Relaxed structures from a DFT study of a P vacancy near the interface of pseudomorphic In0.5Ga0.5As on InP(001)

They can include metastable forms and reference structures, such as a clean host or a free molecule. Learned potentials proposed many of the starting structures, and made any amorphous part.

A periodic cell (As56Ga24In72P39, charge -4, net moment 1 μB), relaxed in r2SCAN:
191
Lattice="11.8138 0 0 0 11.8138 0 0 0 35.5036" pbc="T T T"
As 10.272 1.548 0.744
As 4.37 1.557 0.747
As 1.526 4.327 0.747
As 7.428 4.324 0.744
As 4.366 7.455 0.742
As 10.277 7.464 0.746
As 1.521 10.23 0.742
As 7.433 10.234 0.748
Ga 2.949 2.947 2.228
Ga 8.861 2.949 2.22
In 5.905 5.901 2.187
In 11.811 5.899 2.199
Ga 2.954 8.855 2.219
Ga 8.857 8.853 2.228
In -0.001 11.807 2.187
In 5.904 11.806 2.2
As 1.594 1.456 3.686
As 7.505 1.46 3.684
As 4.3 4.445 3.684
As 10.204 4.442 3.687
As 1.598 7.367 3.685
As 7.501 7.362 3.686
As 4.296 10.348 3.687
As 10.207 10.351 3.684
In 0.004 2.964 5.148
In 5.906 2.956 5.149
In 0 8.863 5.15
In 5.91 8.869 5.147
Ga 2.962 0.011 5.169
Ga 8.857 0.004 5.17
Ga 2.95 5.911 5.171
Ga 8.87 5.918 5.169
As 4.316 1.486 6.635
As 10.223 1.486 6.625
As 1.585 4.441 6.636
As 7.494 4.444 6.624
As 4.316 7.392 6.627
As 10.222 7.393 6.636
As 7.491 10.347 6.633
As 1.587 10.351 6.625
In 0.003 0.018 8.121
In 5.91 0.018 8.122
Ga 2.962 2.975 8.104
Ga 8.861 2.971 8.099
In 0.005 5.927 8.124
In 5.911 5.923 8.121
Ga 2.953 8.878 8.099
Ga 8.867 8.883 8.104
As 1.598 1.507 9.577
As 7.5 1.51 9.58
As 4.312 4.444 9.582
As 10.217 4.439 9.577
As 1.592 7.421 9.584
As 7.504 7.415 9.577
As 4.31 10.346 9.578
As 10.216 10.354 9.581
Ga 2.962 5.939 11.05
Ga 2.949 0.02 11.055
Ga 8.867 0.033 11.053
In 0.004 2.977 11.076
In 5.908 2.981 11.08
Ga 8.861 5.931 11.053
In 5.907 8.879 11.077
In 11.81 8.895 11.082
As 4.311 1.486 12.525
As 10.23 1.484 12.531
As 1.592 4.482 12.515
As 7.492 4.48 12.531
As 4.318 7.389 12.532
As 10.22 7.393 12.525
As 1.581 10.388 12.538
As 7.498 10.383 12.518
In 5.897 0.017 14.039
Ga 2.946 2.986 13.986
Ga 8.872 2.993 13.974
In 0.018 5.952 14.044
Ga 2.938 8.874 13.984
Ga 8.849 8.887 13.991
In 0.004 0.042 14.075
In 5.909 5.939 14.067
As 7.509 1.539 15.437
As 4.282 10.325 15.45
As 1.59 1.574 15.495
As 4.285 4.437 15.479
As 10.219 4.447 15.451
As 1.602 7.446 15.492
As 7.49 7.465 15.494
As 10.237 10.299 15.473
Ga 8.865 0.016 16.865
Ga 8.918 5.985 16.922
Ga 2.897 11.791 16.919
In 5.901 2.977 16.966
In 0.027 3.087 17.031
Ga 2.948 5.937 16.989
In 5.807 8.854 17.025
In 0.007 8.872 17.077
As 4.351 1.375 18.338
As 10.28 1.418 18.317
As 7.469 4.565 18.332
As 7.428 10.453 18.32
As 1.468 4.7 18.528
As 10.387 7.192 18.491
As 4.228 7.381 18.516
As 1.652 10.35 18.477
In 8.867 8.85 19.845
In 0.02 0.006 19.893
In 2.948 2.985 19.883
In 8.864 2.97 19.905
In 5.889 5.921 19.929
In 5.906 0.009 19.957
In 2.7 8.658 20.524
In 0.211 6.164 20.584
P 10.281 10.384 21.314
P 1.476 1.499 21.387
P 7.392 1.498 21.382
P 4.508 4.344 21.363
P 10.328 4.372 21.414
P 7.386 7.407 21.386
P 4.484 10.341 21.415
In 0.141 8.686 22.278
In 2.795 6.045 22.354
In 8.879 5.899 22.849
In 2.957 11.79 22.845
In 8.858 11.811 22.832
In 5.923 2.93 22.88
In 0.011 2.955 22.9
In 5.902 8.845 22.898
P 1.565 4.489 24.229
P 4.358 7.283 24.212
P 10.445 7.432 24.185
P 1.416 10.206 24.159
P 10.347 1.434 24.343
P 4.426 1.459 24.348
P 7.39 4.427 24.345
P 7.415 10.322 24.346
In 2.927 2.978 25.749
In 0.024 5.9 25.674
In 5.857 5.913 25.739
In 2.94 8.816 25.663
In 8.94 8.806 25.722
In 0.036 11.703 25.707
In 8.874 2.936 25.783
In 5.907 11.783 25.786
P 1.473 1.426 27.218
P 10.368 4.433 27.23
P 1.479 7.363 27.23
P 7.398 7.361 27.221
P 4.404 10.283 27.225
P 7.386 1.456 27.272
P 4.428 4.415 27.269
P 10.354 10.303 27.263
In 0.005 2.917 28.683
In 5.902 2.936 28.724
In 2.942 5.896 28.712
In 8.864 5.883 28.695
In 0.016 8.823 28.714
In 5.911 8.83 28.685
In 2.951 11.78 28.695
In 8.87 11.783 28.717
P 4.418 1.45 30.202
P 10.337 1.465 30.208
P 1.473 4.393 30.198
P 7.395 4.405 30.211
P 4.429 7.373 30.208
P 10.332 7.36 30.206
P 1.485 10.305 30.215
P 7.38 10.302 30.2
In 2.948 2.928 31.685
In 8.861 2.93 31.7
In 5.905 5.886 31.663
In 11.809 5.875 31.658
In 2.958 8.838 31.704
In 8.857 8.834 31.686
In 0 11.79 31.663
In 5.904 11.788 31.658
P 1.469 1.437 33.174
P 7.372 1.431 33.172
P 4.427 4.425 33.163
P 10.338 4.43 33.18
P 1.465 7.335 33.17
P 7.376 7.344 33.174
P 4.434 10.341 33.181
P 10.333 10.333 33.164
In 5.903 2.939 34.624
In 11.81 2.931 34.636
In 5.904 8.839 34.636
In 11.811 8.844 34.622
In 2.955 5.886 34.674
In 8.854 5.89 34.684
In 2.948 11.797 34.684
In 8.861 11.794 34.675

A periodic cell (As56Ga24In72P39, charge -3), relaxed in r2SCAN:
191
Lattice="11.8138 0 0 0 11.8138 0 0 0 35.5036" pbc="T T T"
As 4.375 1.568 0.758
As 10.282 1.568 0.757
As 1.534 4.335 0.758
As 7.441 4.335 0.757
As 4.377 7.476 0.759
As 10.281 7.473 0.759
As 1.535 10.241 0.756
As 7.441 10.241 0.758
In 5.908 -0.001 2.198
Ga 2.953 2.953 2.232
Ga 8.861 2.953 2.233
In 0.001 5.905 2.199
In 5.908 5.906 2.199
Ga 2.955 8.861 2.233
Ga 8.86 8.859 2.232
In 0.002 11.813 2.198
As 1.6 1.464 3.683
As 7.507 1.462 3.683
As 4.303 4.449 3.683
As 10.21 4.449 3.685
As 1.6 7.37 3.683
As 7.507 7.37 3.683
As 4.304 10.357 3.684
As 10.21 10.356 3.682
In 5.904 2.957 5.144
In 11.812 2.957 5.146
In 5.905 8.864 5.145
In 11.812 8.865 5.144
Ga 2.95 0.006 5.167
Ga 8.858 0.003 5.168
Ga 2.951 5.911 5.168
Ga 8.857 5.911 5.167
As 4.313 1.483 6.62
As 10.221 1.481 6.62
As 1.582 4.44 6.622
As 7.489 4.44 6.618
As 4.315 7.388 6.619
As 10.219 7.39 6.618
As 1.583 10.348 6.617
As 7.49 10.346 6.621
In 5.9 0.009 8.114
In 11.809 0.008 8.114
Ga 2.948 2.962 8.091
Ga 8.853 2.962 8.086
In 5.902 5.914 8.114
In 11.806 5.919 8.113
Ga 2.947 8.869 8.084
Ga 8.855 8.868 8.091
As 1.588 1.499 9.56
As 7.493 1.504 9.555
As 4.301 4.431 9.56
As 10.208 4.428 9.554
As 1.585 7.416 9.552
As 7.495 7.406 9.559
As 4.301 10.334 9.556
As 10.212 10.335 9.558
Ga 2.945 0.007 11.033
Ga 8.851 0.015 11.024
Ga 2.935 5.924 11.024
Ga 8.854 5.917 11.031
In 5.898 2.967 11.062
In 11.807 2.971 11.058
In -0.001 8.881 11.065
In 5.897 8.872 11.06
As 4.307 1.465 12.495
As 10.214 1.472 12.489
As 1.578 4.471 12.495
As 7.482 4.47 12.501
As 4.292 7.383 12.489
As 10.228 7.37 12.49
As 1.575 10.386 12.514
As 7.487 10.377 12.49
Ga 8.856 2.969 13.949
Ga 8.859 8.875 13.934
In 5.893 0.008 14.025
In 11.805 0.049 14.045
Ga 2.935 2.959 13.951
In 5.873 5.927 14.018
In 11.812 5.927 14.037
Ga 2.935 8.874 13.968
As 7.498 1.53 15.431
As 4.29 4.389 15.429
As 10.203 4.403 15.437
As 7.479 7.453 15.396
As 4.282 10.331 15.444
As 10.204 10.321 15.421
As 1.578 1.57 15.472
As 1.597 7.433 15.455
Ga 8.821 5.932 16.839
Ga 2.896 0.002 16.917
Ga 8.861 0.022 16.876
Ga 2.96 5.896 16.907
In 0.011 3.048 17.044
In 5.893 2.961 16.974
In 5.897 8.885 16.958
In 11.805 8.904 16.985
As 4.374 7.296 18.323
As 10.236 7.274 18.291
As 4.324 1.411 18.377
As 10.296 1.366 18.365
As 7.464 4.524 18.357
As 1.634 10.343 18.419
As 7.432 10.481 18.357
As 1.468 4.706 18.476
In 2.922 3.048 19.932
In 8.91 2.971 19.943
In 5.88 5.904 19.947
In 8.89 8.877 19.881
In 0.034 11.736 19.949
In 5.851 11.808 19.997
In 2.699 8.411 20.147
In 0.122 6.443 20.192
P 10.427 4.496 21.317
P 4.374 10.216 21.315
P 1.474 1.491 21.388
P 7.383 1.498 21.399
P 7.391 7.405 21.38
P 10.481 10.162 21.436
P 4.325 4.554 21.468
In 0.251 8.235 22.653
In 0.023 3.019 22.848
In 5.839 2.983 22.847
In 8.875 5.862 22.817
In 2.742 6.396 22.773
In 2.943 11.721 22.804
In 8.95 11.76 22.79
In 5.91 8.891 22.853
P 1.427 10.178 24.2
P 4.401 1.434 24.305
P 10.377 1.466 24.3
P 7.384 4.4 24.325
P 1.548 4.501 24.281
P 7.427 10.354 24.318
P 10.307 7.321 24.358
P 4.512 7.402 24.39
In 2.936 2.954 25.744
In 0.045 11.731 25.693
In 8.878 2.917 25.766
In 0 5.85 25.775
In 5.944 5.889 25.807
In 8.871 8.842 25.781
In 2.971 8.883 25.758
In 5.918 11.812 25.764
P 1.478 1.433 27.24
P 7.392 1.461 27.279
P 4.436 4.405 27.272
P 10.341 4.391 27.292
P 1.487 7.37 27.255
P 7.407 7.371 27.311
P 4.446 10.343 27.284
P 10.36 10.329 27.263
In 2.962 0 28.733
In 0.013 2.905 28.721
In 5.913 2.943 28.736
In 2.956 5.896 28.72
In 0.019 8.843 28.719
In 5.908 8.847 28.739
In 8.878 11.794 28.729
In 8.886 5.89 28.752
P 4.433 1.477 30.241
P 10.338 1.464 30.241
P 1.487 4.4 30.22
P 7.397 4.41 30.24
P 4.423 7.377 30.235
P 10.355 7.384 30.24
P 1.492 10.319 30.23
P 7.398 10.318 30.234
In 2.96 2.949 31.718
In 8.868 2.94 31.721
In 0.018 5.889 31.676
In 5.911 5.898 31.678
In 2.956 8.85 31.718
In 8.871 8.849 31.716
In 0.01 11.796 31.68
In 5.917 11.804 31.679
P 1.475 1.446 33.194
P 7.382 1.445 33.199
P 4.441 4.449 33.198
P 10.351 4.446 33.193
P 1.477 7.35 33.199
P 7.383 7.353 33.193
P 4.441 10.353 33.194
P 10.349 10.35 33.198
In 0.005 2.946 34.643
In 5.911 2.947 34.643
In 0.004 8.85 34.644
In 5.912 8.854 34.642
In 2.96 5.902 34.698
In 8.866 5.9 34.692
In 2.959 11.808 34.693
In 8.866 11.806 34.696

A periodic cell (As56Ga24In72P39, charge -2, net moment 1 μB), relaxed in r2SCAN:
191
Lattice="11.8138 0 0 0 11.8138 0 0 0 35.5036" pbc="T T T"
As 4.375 1.568 0.76
As 10.282 1.569 0.76
As 1.532 4.335 0.761
As 7.442 4.336 0.76
As 4.376 7.477 0.761
As 10.282 7.473 0.76
As 1.536 10.242 0.76
As 7.44 10.242 0.76
In 0.001 -0.001 2.2
In 5.907 -0.001 2.201
Ga 2.953 2.953 2.234
Ga 8.861 2.953 2.236
In 0 5.905 2.202
In 5.908 5.906 2.2
Ga 2.955 8.861 2.236
Ga 8.861 8.859 2.234
As 1.6 1.463 3.684
As 7.507 1.462 3.684
As 4.303 4.449 3.683
As 10.21 4.448 3.686
As 1.601 7.369 3.684
As 7.507 7.369 3.684
As 4.304 10.356 3.686
As 10.209 10.356 3.683
In 5.904 2.956 5.142
In 11.812 2.956 5.144
In 5.906 8.863 5.144
In 11.811 8.864 5.141
Ga 2.951 0.005 5.166
Ga 8.858 0.003 5.167
Ga 2.952 5.91 5.167
Ga 8.857 5.91 5.167
As 4.313 1.482 6.619
As 10.221 1.48 6.619
As 1.585 4.437 6.619
As 7.489 4.438 6.617
As 4.314 7.388 6.619
As 10.22 7.389 6.617
As 1.582 10.346 6.616
As 7.491 10.343 6.62
In 5.902 0.007 8.106
In 11.809 0.005 8.108
Ga 2.949 2.96 8.087
Ga 8.854 2.961 8.082
In 5.902 5.913 8.108
In 11.809 5.916 8.104
Ga 2.946 8.868 8.08
Ga 8.856 8.866 8.086
As 10.211 4.429 9.549
As 4.301 10.334 9.55
As 1.589 1.495 9.556
As 7.495 1.499 9.552
As 4.302 4.43 9.557
As 1.585 7.41 9.551
As 7.496 7.402 9.556
As 10.212 10.333 9.557
Ga 2.946 0.006 11.023
Ga 8.852 0.011 11.018
In 5.899 2.963 11.048
In 11.806 2.967 11.045
Ga 2.94 5.923 11.019
Ga 8.857 5.915 11.022
In 5.894 8.869 11.044
In 11.807 8.87 11.057
As 4.309 1.464 12.488
As 10.215 1.471 12.485
As 1.574 4.471 12.486
As 7.49 4.461 12.49
As 4.303 7.378 12.489
As 10.216 7.371 12.496
As 1.581 10.371 12.5
As 7.481 10.372 12.481
Ga 2.939 2.968 13.927
Ga 8.854 2.965 13.941
Ga 8.838 8.873 13.933
In 5.897 0.009 14.011
In 11.808 0.028 14.013
In 5.899 5.925 14.002
In 11.805 5.919 14.026
Ga 2.941 8.869 13.954
As 7.498 1.525 15.432
As 1.585 1.556 15.428
As 4.314 4.386 15.406
As 10.192 4.401 15.437
As 1.597 7.427 15.438
As 7.481 7.446 15.425
As 4.297 10.323 15.436
As 10.184 10.33 15.404
Ga 2.931 0.032 16.865
Ga 8.847 0.015 16.88
Ga 2.975 5.885 16.858
Ga 8.834 5.928 16.866
In 11.778 8.896 16.929
In 5.901 2.96 16.965
In 11.801 2.986 16.988
In 5.882 8.876 16.978
As 4.316 7.303 18.348
As 10.281 7.264 18.32
As 1.558 10.436 18.313
As 4.346 1.397 18.374
As 10.262 1.375 18.379
As 7.431 4.548 18.374
As 1.518 4.599 18.364
As 7.451 10.448 18.377
In 2.933 3.023 19.923
In 8.902 3.011 19.95
In 8.92 8.853 19.904
In 5.841 5.926 19.969
In 0.309 6.334 20.04
In 2.551 8.555 19.974
In 0.008 11.753 19.953
In 5.849 11.773 19.995
P 10.48 4.543 21.294
P 4.309 10.183 21.298
P 1.47 1.492 21.384
P 7.38 1.493 21.398
P 7.384 7.406 21.384
P 4.268 4.577 21.484
P 10.539 10.117 21.457
In 5.846 3.009 22.847
In 11.804 2.997 22.834
In 8.914 5.891 22.801
In 0.437 8.399 22.825
In 5.865 8.868 22.836
In 8.945 11.727 22.791
In 2.963 11.756 22.802
In 2.62 6.239 22.934
P 4.424 1.45 24.304
P 10.349 1.458 24.296
P 7.404 4.432 24.303
P 10.37 7.355 24.32
P 1.494 10.291 24.309
P 7.399 10.326 24.298
P 1.472 4.409 24.371
P 4.451 7.385 24.37
In 2.962 2.923 25.792
In 8.862 2.927 25.765
In 5.934 5.895 25.791
In 11.782 5.861 25.82
In 8.884 8.842 25.759
In 2.994 8.89 25.816
In 0.017 11.783 25.752
In 5.93 11.811 25.767
P 1.479 1.444 27.281
P 7.391 1.465 27.279
P 4.445 4.414 27.276
P 10.318 4.388 27.307
P 1.484 7.373 27.268
P 7.409 7.376 27.284
P 10.346 10.328 27.267
P 4.469 10.355 27.305
In 0.009 2.925 28.749
In 5.915 2.944 28.747
In 2.959 5.899 28.734
In 0.011 8.847 28.733
In 5.93 8.849 28.75
In 8.873 11.799 28.741
In 8.864 5.894 28.762
In 2.963 11.807 28.761
P 4.434 1.481 30.248
P 10.336 1.467 30.246
P 1.49 4.411 30.232
P 7.39 4.411 30.249
P 4.433 7.382 30.233
P 10.344 7.384 30.239
P 1.487 10.315 30.239
P 7.404 10.322 30.244
In 8.867 2.943 31.732
In 2.959 2.951 31.731
In 0.011 5.898 31.685
In 5.908 5.9 31.691
In 2.96 8.848 31.726
In 8.873 8.852 31.731
In 0.008 11.799 31.691
In 5.916 11.806 31.691
P 1.475 1.448 33.198
P 7.382 1.447 33.203
P 10.35 4.449 33.197
P 4.439 4.45 33.204
P 1.476 7.352 33.2
P 7.382 7.355 33.197
P 4.44 10.353 33.197
P 10.35 10.352 33.205
In 0.004 2.948 34.648
In 5.911 8.855 34.648
In 5.91 2.949 34.651
In 2.956 5.903 34.706
In 8.865 5.902 34.699
In 0.007 8.852 34.652
In 2.958 11.809 34.699
In 8.865 11.808 34.704

A periodic cell (As56Ga24In72P39, charge -2, net moment 1 μB), relaxed in r2SCAN:
191
Lattice="11.8138 0 0 0 11.8138 0 0 0 35.5036" pbc="T T T"
As 1.535 10.239 0.75
As 4.378 1.569 0.753
As 10.283 1.565 0.753
As 1.538 4.336 0.752
As 7.442 4.334 0.752
As 4.377 7.473 0.752
As 10.286 7.474 0.751
As 7.445 10.243 0.753
Ga 2.956 2.954 2.231
Ga 8.862 2.952 2.23
In 0.003 5.906 2.196
In 5.909 5.905 2.197
Ga 2.955 8.859 2.23
Ga 8.864 8.86 2.231
In 0.003 11.811 2.196
In 5.91 11.813 2.196
As 1.599 1.465 3.684
As 7.507 1.464 3.685
As 4.302 4.451 3.687
As 10.21 4.45 3.683
As 1.6 7.371 3.685
As 7.506 7.371 3.684
As 4.303 10.357 3.683
As 10.21 10.357 3.686
In 5.904 2.958 5.147
In 11.81 2.959 5.147
In 5.903 8.865 5.147
In 11.811 8.865 5.148
Ga 2.95 0.006 5.169
Ga 8.857 0.006 5.172
Ga 2.949 5.913 5.173
Ga 8.857 5.912 5.169
As 4.311 1.484 6.626
As 10.217 1.486 6.628
As 1.578 4.443 6.63
As 7.488 4.441 6.625
As 4.31 7.394 6.629
As 10.217 7.392 6.626
As 1.581 10.349 6.626
As 7.485 10.349 6.627
In 5.896 0.011 8.121
In 11.806 0.012 8.117
Ga 2.945 2.964 8.096
Ga 8.85 2.966 8.098
In 5.899 5.917 8.117
In 11.803 5.922 8.123
Ga 2.942 8.874 8.099
Ga 8.85 8.872 8.095
As 1.584 1.503 9.57
As 7.487 1.505 9.573
As 4.298 4.434 9.569
As 10.202 4.435 9.572
As 1.577 7.418 9.575
As 7.489 7.409 9.569
As 4.296 10.343 9.575
As 10.204 10.343 9.566
Ga 2.936 0.018 11.049
Ga 8.846 0.017 11.039
Ga 2.936 5.923 11.036
Ga 8.843 5.925 11.045
In 5.888 2.971 11.073
In 11.803 2.973 11.066
In 5.892 8.873 11.068
In 11.796 8.89 11.076
As 4.292 1.483 12.524
As 10.211 1.475 12.508
As 1.575 4.47 12.513
As 7.47 4.477 12.52
As 4.292 7.383 12.509
As 10.206 7.385 12.514
As 1.563 10.392 12.529
As 7.481 10.375 12.511
In 5.882 0.011 14.029
Ga 2.922 2.974 13.989
Ga 8.85 2.978 13.953
In 5.868 5.93 14.046
In 11.811 5.942 14.032
Ga 2.922 8.873 13.968
Ga 8.838 8.879 13.972
In 11.8 0.053 14.064
As 7.489 1.536 15.429
As 10.205 4.424 15.435
As 4.265 10.325 15.443
As 1.569 1.572 15.515
As 4.257 4.431 15.482
As 1.586 7.442 15.473
As 7.458 7.456 15.459
As 10.217 10.307 15.452
Ga 8.855 0.021 16.852
Ga 8.85 5.942 16.858
Ga 2.888 11.784 16.93
In 5.878 2.967 16.956
Ga 2.924 5.946 16.975
In 0.005 8.895 17.029
In 5.817 8.87 16.998
In 0.005 3.091 17.05
As 10.282 1.391 18.326
As 7.458 4.536 18.328
As 7.407 10.48 18.314
As 4.319 1.398 18.353
As 10.271 7.257 18.364
As 4.272 7.353 18.473
As 1.646 10.319 18.487
As 1.447 4.731 18.554
In 8.829 8.879 19.84
In 8.857 2.941 19.896
In 2.921 3.007 19.911
In 5.909 5.914 19.925
In 0.029 11.796 19.904
In 5.882 0.022 19.956
In 11.761 6.223 20.363
In 2.787 8.597 20.436
P 10.344 10.305 21.325
P 1.478 1.485 21.391
P 7.392 1.483 21.39
P 4.475 4.396 21.382
P 10.311 4.364 21.405
P 7.395 7.401 21.387
P 4.489 10.317 21.406
In 0.094 8.488 22.333
In 2.933 6.154 22.549
In 2.95 11.752 22.837
In 8.908 11.794 22.823
In 5.905 2.928 22.883
In 0.037 2.975 22.882
In 8.856 5.873 22.86
In 5.949 8.874 22.899
P 1.416 10.133 24.119
P 1.575 4.526 24.215
P 10.409 7.379 24.233
P 4.415 1.44 24.332
P 10.382 1.444 24.323
P 4.467 7.346 24.312
P 7.448 10.345 24.349
P 7.39 4.398 24.354
In 2.946 2.986 25.735
In 0.036 5.891 25.716
In 2.952 8.838 25.704
In 8.943 8.823 25.749
In 0.055 11.68 25.676
In 8.897 2.919 25.789
In 5.917 5.892 25.799
In 5.92 11.797 25.788
P 1.487 1.422 27.19
P 10.381 4.42 27.246
P 1.495 7.366 27.246
P 4.428 10.304 27.242
P 7.401 1.457 27.278
P 4.437 4.41 27.276
P 7.432 7.369 27.255
P 10.38 10.311 27.264
In 0.027 2.902 28.686
In 5.92 2.939 28.736
In 2.959 5.897 28.727
In 8.897 5.886 28.724
In 0.034 8.833 28.728
In 5.926 8.839 28.705
In 2.968 11.804 28.702
In 8.889 11.787 28.724
P 4.434 1.464 30.218
P 10.352 1.468 30.214
P 1.49 4.388 30.204
P 7.411 4.412 30.219
P 4.443 7.379 30.215
P 10.356 7.374 30.226
P 1.505 10.321 30.217
P 7.402 10.309 30.212
In 2.965 2.939 31.707
In 8.879 2.938 31.707
In 0.018 5.878 31.667
In 5.923 5.896 31.668
In 8.874 8.843 31.707
In 2.974 8.851 31.708
In 0.018 11.798 31.669
In 5.922 11.796 31.666
P 1.48 1.444 33.186
P 7.388 1.443 33.179
P 4.447 4.443 33.18
P 10.354 4.44 33.187
P 1.484 7.347 33.176
P 7.388 7.351 33.185
P 10.353 10.35 33.181
P 4.45 10.352 33.187
In 0.01 2.943 34.641
In 5.917 2.944 34.634
In 0.01 8.847 34.632
In 5.918 8.851 34.64
In 2.965 5.899 34.686
In 8.87 5.898 34.69
In 2.964 11.806 34.69
In 8.87 11.805 34.686

A periodic cell (As56Ga24In72P39, charge -1), relaxed in r2SCAN:
191
Lattice="11.8138 0 0 0 11.8138 0 0 0 35.5036" pbc="T T T"
As 4.373 1.567 0.762
As 10.281 1.57 0.762
As 1.53 4.335 0.764
As 7.441 4.336 0.762
As 4.374 7.477 0.763
As 10.28 7.474 0.764
As 1.534 10.242 0.763
As 7.438 10.241 0.763
In 0 0 2.201
Ga 2.952 2.952 2.237
Ga 8.86 2.953 2.238
In 5.907 5.907 2.201
In 11.812 5.905 2.204
Ga 2.954 8.861 2.239
Ga 8.859 8.859 2.237
In 5.906 11.812 2.203
As 1.601 1.46 3.687
As 7.508 1.46 3.686
As 4.304 4.448 3.684
As 10.21 4.447 3.688
As 1.601 7.367 3.686
As 7.507 7.367 3.687
As 4.304 10.355 3.688
As 10.21 10.355 3.684
In -0.001 2.954 5.143
In 5.905 2.955 5.14
In 5.906 8.861 5.143
In 11.812 8.862 5.138
Ga 2.952 0.002 5.168
Ga 8.859 0.001 5.166
Ga 2.953 5.908 5.166
Ga 8.859 5.909 5.168
As 4.316 1.48 6.62
As 10.223 1.478 6.62
As 1.588 4.433 6.62
As 7.492 4.433 6.619
As 4.316 7.385 6.62
As 10.224 7.388 6.619
As 1.585 10.339 6.619
As 7.494 10.339 6.621
In 5.905 0.004 8.101
In 11.812 0.002 8.102
Ga 2.952 2.957 8.084
Ga 8.858 2.958 8.08
In 0 5.913 8.1
In 5.905 5.909 8.103
Ga 2.949 8.863 8.08
Ga 8.86 8.864 8.083
As 10.217 4.429 9.549
As 4.305 10.331 9.549
As 1.594 1.489 9.555
As 7.5 1.492 9.553
As 4.307 4.427 9.558
As 1.592 7.4 9.557
As 7.501 7.397 9.555
As 10.217 10.331 9.558
Ga 2.95 0.001 11.015
Ga 8.857 0.006 11.015
In 5.905 2.959 11.04
In 11.812 2.963 11.034
Ga 2.949 5.915 11.021
Ga 8.862 5.912 11.016
In 5.9 8.865 11.034
In 11.812 8.866 11.049
As 4.316 1.457 12.484
As 10.221 1.472 12.483
As 1.582 4.457 12.49
As 7.5 4.454 12.486
As 4.315 7.375 12.492
As 10.221 7.37 12.497
As 1.587 10.364 12.498
As 7.484 10.363 12.48
Ga 2.952 2.955 13.919
Ga 8.859 2.96 13.936
Ga 2.95 8.865 13.944
Ga 8.844 8.871 13.926
In 0 0.025 13.997
In 5.905 0.005 14.001
In 5.917 5.919 13.991
In 11.811 5.912 14.013
As 1.595 1.539 15.427
As 7.504 1.52 15.431
As 4.335 4.373 15.393
As 10.201 4.397 15.437
As 1.604 7.42 15.43
As 7.501 7.433 15.43
As 4.306 10.317 15.433
As 10.177 10.344 15.396
Ga 2.991 5.87 16.819
Ga 2.951 0.026 16.861
Ga 8.846 0.021 16.886
Ga 8.847 5.912 16.872
In 11.773 8.902 16.884
In 5.915 2.953 16.961
In 11.799 2.962 16.968
In 5.906 8.88 16.959
As 1.565 4.549 18.323
As 4.363 7.261 18.31
As 10.278 7.3 18.313
As 1.522 10.454 18.295
As 4.352 1.396 18.374
As 10.272 1.371 18.389
As 7.434 4.547 18.38
As 7.461 10.439 18.385
In 2.562 8.524 19.8
In 2.953 3.009 19.943
In 8.935 3.04 19.94
In 0.388 6.347 19.873
In 8.918 8.859 19.931
In 5.85 5.91 19.992
In 5.83 11.748 19.98
In 0.002 11.756 19.98
P 10.545 4.611 21.281
P 4.251 10.132 21.283
P 1.467 1.496 21.392
P 7.38 1.499 21.383
P 7.38 7.408 21.392
P 4.261 4.581 21.5
P 10.534 10.122 21.483
In -0.001 3.018 22.839
In 8.926 5.906 22.802
In 5.841 8.855 22.84
In 2.949 11.749 22.803
In 8.928 11.741 22.804
In 5.848 3.008 22.85
In 2.593 6.242 22.949
In 0.375 8.464 22.936
P 4.419 1.445 24.293
P 10.341 1.479 24.285
P 7.41 4.439 24.291
P 1.498 10.317 24.35
P 7.375 10.33 24.287
P 1.465 4.42 24.386
P 4.425 7.386 24.371
P 10.343 7.353 24.363
In 5.92 0.001 25.776
In 2.963 2.923 25.794
In 8.854 2.936 25.774
In 5.926 5.893 25.786
In 2.993 8.892 25.848
In 8.852 8.859 25.779
In 11.81 11.81 25.771
In 11.775 5.861 25.853
P 1.474 1.457 27.284
P 7.384 1.47 27.277
P 4.443 4.415 27.271
P 10.306 4.389 27.319
P 1.477 7.377 27.281
P 7.388 7.377 27.284
P 10.332 10.339 27.267
P 4.466 10.363 27.316
In 2.957 5.898 28.743
In -0.001 8.857 28.742
In 2.954 0.001 28.771
In 0.003 2.931 28.764
In 5.91 2.947 28.754
In 8.851 5.901 28.77
In 5.921 8.852 28.765
In 8.863 11.807 28.753
P 4.428 1.486 30.249
P 10.33 1.471 30.25
P 1.487 4.415 30.236
P 4.425 7.382 30.238
P 10.334 7.39 30.239
P 1.479 10.321 30.241
P 7.398 10.326 30.248
P 7.382 4.414 30.251
In 8.861 2.947 31.739
In 2.955 2.954 31.74
In 0.004 5.903 31.689
In 5.902 5.902 31.7
In 2.952 8.851 31.731
In 8.867 8.856 31.74
In 0.001 11.803 31.701
In 5.909 11.809 31.697
P 1.471 1.45 33.201
P 7.377 1.449 33.205
P 4.434 4.452 33.209
P 10.346 4.452 33.197
P 1.471 7.354 33.202
P 7.378 7.357 33.201
P 4.435 10.354 33.197
P 10.346 10.354 33.209
In 0.001 2.951 34.651
In 5.907 2.95 34.656
In 2.952 5.905 34.71
In 8.862 5.904 34.704
In 0.003 8.854 34.657
In 5.907 8.857 34.652
In 2.954 11.81 34.704
In 8.861 11.81 34.709
